When a neutral missing Ag atom (site 2 of 2) in Pd₁₂Ag₃Cu (P4/mmm) (32-atom host supercell) is calculated with N12, the average DOS within approximately ±0.4 eV of the Fermi level is 1.019 states/eV per atom.

When the (110) surface plane of Cs₅HF₄ (I4/m) (13.4 Å slab) is calculated with DFT-HSE06, the ionisation energy is 3.73 eV.

When ScAuGa (P6₃/mmc) is calculated with PET-OMat-S (machine-learned potential), the lowest q = 0 optical phonon frequency ν_opt (minus sign if imaginary) is -43.75 cm-1.

When the (001) surface plane of CrB-type strontium monogermanide (10.3 Å slab) is calculated with DFT-HSE06, the computed band gap is 0.00 eV.

We ran DFT-r2SCAN on LiCuIn₄AsPS₄ (Pmn2₁) and found that its enthalpy of mixing ΔH_mix from the Pmn21 end members LiCuIn₄As₂S₄ and LiCuIn₄P₂S₄ is 1.798 meV/atom.

We ran DFT-PBEsol on the (010) surface plane of Au₅Sn₂Sb₂ (C2/m) (6.7 Å slab) and found that its ⟨d_NN⟩ is 2.720 Å, its film thickness (nucleus to nucleus) is 5.392 Å and its minimum nearest-neighbour distance is 2.668 Å.

We ran MS-B86bl on L12 VPd₃ (remark: not the ground state) and found that its average DOS within approximately ±0.4 eV of the Fermi level is 0.891 states/eV per atom, its spin polarisation of the electronic states near the Fermi level is 59.65 % and its largest atomic spin magnetic moment is 1.458 μB.

We ran DFT-HSE06 on a neutral Cu-on-Au antisite (10-fold site) in CaAu₁₀Cu₂ (P1̄) (26-atom supercell, referenced to the pure elements) (remark: doubtful: it includes the strain energy of another functional's geometry) and found that its formation enthalpy is -0.28 eV.

When YbNi₂P₂ (Fmmm) is calculated with DFT-HSE06, the volume is 13.9 Å3/atom.

When the (112̄0) surface plane of ordered Ba₀.₇₅Ca₀.₂₅ (P6̄m2) (4.2 Å slab) is calculated with DFT-PBEsol (remark: doubtful: a label or description may not fit the structure that was computed), the surface energy is 0.41 J m⁻².

We ran BLYP on the (100) surface plane of PdCu₃ (I4/mmm) (7.4 Å slab) and found that its WF is 4.34 eV.

We ran DFT-HSE06 on stannous chloride (SnCl₂) (C2/m) and found that its computed largest eigenvalue gap in the neighborhood of the Fermi level is 2.785 eV and its computed energy gap between occupied and unoccupied states is 2.785 eV. Measurements on SnCl2 (Pnma) find a band gap of 3.9 eV.

When a Se atom occupying a Cl lattice site in Rb₂ZrClBr₅ (I4mm) (substitution level 1/4) is calculated with DFT (LDA) (remark: doubtful: it includes the strain energy of another functional's geometry), the substitutional energy is 3.29 eV.

When a Sc atom occupying a Zr lattice site (4-fold site) in Zr₅Ni₄Al (P4/m) (substitution level 1/15) is calculated with r2SCAN+rVV10 (remark: doubtful: it includes the strain energy of another functional's geometry), the substitutional energy is -0.12 eV.

When a Cd atom occupying a Zr lattice site in monoclinic zirconia (substitution level 1/8) is calculated with DFT-r2SCAN, the net μ_spin per cell is 2 μB and the largest atomic spin magnetic moment is 0.506 μB.

When Co₃Pd₅Ni₂ (P3m1) is calculated with DFT-PBEsol, the a-axis length is 2.644 Å and the unit cell dimension c is 21.05 Å.

We ran LAK on Ba₂N₆BrCl (Pm) and found that its absorption edge at α = 10 μm⁻¹ is 5.035 eV, its reflectivity R(λ = 589 nm) is 10.46 %, its n at 589 nm is 1.956, its optical constant k at λ = 589 nm is 0.000, its n at 193 nm is 1.452 and its optical constant k at λ = 193 nm is 1.330.

We ran DFT-r2SCAN on Ti₂Ru₃BiSb (Cm) and found that its volume is 17.3 Å3/atom.

When Sb substituting for S (site 3 of 4) in Hg2Zn3S4Se (Cm) (1 in 20) is calculated with DFT (LDA) (remark: doubtful: it includes the strain energy of another functional's geometry), the substitutional energy is 2.48 eV.

When the (110) surface plane of ordered CoGa₀.₂Al₀.₈ (P4/mmm) (8.0 Å slab) is calculated with DFT-r2SCAN, the WF is 4.93 eV.

When a neutral missing P atom (site 3 of 3) in In₆P₃AsSb₂ (Pm) (24-atom supercell, referenced to the pure elements) is calculated with DFT-r2SCAN, the formation enthalpy is 2.38 eV.

When silicon ditelluride (SiTe₂) (C2/c) is calculated with PBEsol+D3, the volume is 31.8 Å3/atom.

When a neutral U vacancy in a sheet of UNI (24-atom cell, from the pure elements) is calculated with DFT-r2SCAN, the formation enthalpy is 4.96 eV.

We ran SevenNet-0 (machine-learned potential) on a neutral missing Se atom (site 1 of 2) in Pd₃Se₄ (R3̄m) (28-atom cell, Pd-rich growth conditions) (remark: doubtful: it includes the strain energy of another functional's geometry) and found that its formation enthalpy is -0.40 eV.

When a Cd atom occupying an Ag lattice site in phi-AgIn₂ (12.5% Cd doping) is calculated with vdW-DF2, the average DOS within approximately ±0.4 eV of the Fermi level is 0.511 states/eV per atom.

When W₃RuIr₂ (P4/mmm) is calculated with DFT-PBEsol, the average DOS within approximately ±0.2 eV of the Fermi level is 0.653 states/eV per atom.

We ran optB88-vdW on the (110) surface of Ba2GaSn6 (Fm-3m) (10.8 Å film) (remark: doubtful: the cell's symmetry or starting geometry may have kept it from a lower structure) and found that its WF is 3.65 eV.

When CsMgZn₃P₃ (Pmm2) is calculated with DFT-r2SCAN, the conduction-band effective mass is 0.26 m₀.

When the (010) surface plane of InBiS₂ (C2/m) (5.6 Å slab) is calculated with SevenNet-l3i5 (machine-learned potential), the surface energy is 0.28 J m⁻².

When the (112̄0) surface plane of PdNiF₆ (R3̄) (7.4 Å slab) is calculated with DFT-r2SCAN, the electron affinity χ is 7.66 eV.

When a Cu atom occupying a Mo lattice site in molybdenum phosphide (MoP) (P3m1) (substitution level 1/18) is calculated with DFT-HSE06, the average DOS within approximately ±0.4 eV of the Fermi level is 0.282 states/eV per atom.

We ran DFT-HSE06 on a Mo atom occupying a Cr lattice site in CrAuSe₄ (P2/m) (substitution level 1/4) (remark: doubtful: it includes the strain energy of another functional's geometry) and found that its substitutional energy is 1.02 eV.